ordered InP0.125As0.375Sb0.5 (Pm), neutral As-on-Sb antisite defect (AsSb) (site 4 of 4), 32-site supercell | rMS-RPBEl | computed energy gap between occupied and unoccupied states 0.000 eV
ordered In0.875Ga0.125As (Cm) | N12 | computed energy gap between occupied and unoccupied states 0.000 eV
In5Al2P5Sb2 (R3m) | DFT (PBEsol) | computed energy gap between occupied and unoccupied states 0.000 eV
Hf2Sn2S5Se3 (Pm), As substituting for S (site 2 of 5), 1 in 10 | DFT (PBEsol) | computed energy gap between occupied and unoccupied states 0.000 eV
InGaSe2 (P-6m2), Sn substituting for Ga (next to 1 In and 3 Se), 1 in 12 | HISS | computed energy gap between occupied and unoccupied states 0.124 eV | highest spin magnetic moment among all atomic sites 0.165 μB
α-GeTe, Mo substitutional on Ge (MoGe), on 1 of 16 sublattice sites | DFT (PBEsol) | computed energy gap between occupied and unoccupied states 0.000 eV
Mg3VO4 (Cmmm), Li substitutional on Mg (Li_Mg) (site 1 of 2), on 1 of 12 sublattice sites | HISS | computed energy gap between occupied and unoccupied states 1.195 eV | total spin moment per cell 1 μB | highest spin magnetic moment among all atomic sites 2.393 μB
InGa2PAs2 (Cm) | vdW-DF2 | computed energy gap between occupied and unoccupied states 0.091 eV
wurtzite SiC, Ir substitutional on Si (IrSi), with 2.78% iridium | r2SCAN+D3(BJ)-ATM | computed energy gap between occupied and unoccupied states 0.000 eV
Mg5CuO6 (C2/m), Au substituting for Cu, 1 in 4 | hybrid DFT (HSE06) | computed energy gap between occupied and unoccupied states 2.329 eV | highest spin magnetic moment among all atomic sites 0.754 μB
ordered InAs0.5Sb0.5 (Cm) | hybrid DFT (HSE06) (remark: doubtful: the k-mesh, or the interpolation on it, may be too coarse) | computed energy gap between occupied and unoccupied states 0.079 eV
SrTa2O6 (Pnma), As substituting for O (site 2 of 4), 1 in 24 | GW (G₀W₀@HSE06) | computed energy gap between occupied and unoccupied states 2.223 eV
AlB3P3As (Pm), neutral missing As atom (VAs), 32-site supercell | LAK | computed energy gap between occupied and unoccupied states 0.000 eV
ordered Ga2.5Al0.5NAs2 (P3m1), neutral Ga-on-As antisite defect (GaAs) (site 3 of 4), 48-site supercell | hybrid DFT (HSE06) | computed energy gap between occupied and unoccupied states 0.000 eV
SnGe2Te3 (P3m1), Sb substitutional on Te (SbTe) (site 3 of 3), with 16.7% antimony | DFT (LDA) | computed energy gap between occupied and unoccupied states 0.000 eV
InAsS (P2_1/m) | vdW-DF | computed energy gap between occupied and unoccupied states 0.000 eV
HgZn2STe2 (P3m1) | GAM | computed energy gap between occupied and unoccupied states 0.000 eV
In3GaP4 (R3m), Si substituting for P (site 4 of 8), 1 in 24 | DFT (PBEsol) | computed energy gap between occupied and unoccupied states 0.000 eV
WO3 (P-42_1m), Ge substitutional on W (GeW), on 1 of 8 sublattice sites | DSH | computed energy gap between occupied and unoccupied states 1.099 eV | total spin moment per cell 2 μB | highest spin magnetic moment among all atomic sites 1.369 μB
Ba2GeBi2 (C2/m), Rb substitutional on Ba (RbBa) (10-fold site), on 1 of 12 sublattice sites | DFT (PBEsol) | computed energy gap between occupied and unoccupied states 0.000 eV
Sr5Sn3 (Fmmm) | hybrid DFT (HSE06) | computed energy gap between occupied and unoccupied states 0.000 eV
K3VO8 (I-42m), W substitutional on vanadium (W_V), on 1 of 4 sublattice sites | DD-PBE0 | computed energy gap between occupied and unoccupied states 3.335 eV | total spin moment per cell 1 μB | highest spin magnetic moment among all atomic sites 0.930 μB
NaSc2BiO6 (R3) | r2SCAN0 | computed energy gap between occupied and unoccupied states 4.284 eV
MgB4 (Pnma), Ta substitutional on Mg (TaMg), on 1 of 8 sublattice sites | DFT (LDA) (remark: doubtful: the moment doesn't fit the electron count, so bands are partly filled on this k-mesh) | computed energy gap between occupied and unoccupied states 0.000 eV